First-principles data

Calculations on an extra K atom in amorphous Ir45Ta55 (relaxed from the largest voids, mean over sites) with RPBE on r²SCAN geometries (remark: the same calculation in r2SCAN missed its lab check; a learned potential made the glass; single hops understate the barrier to diffusion) yield a barrier of the easiest single hop of 2.18 eV.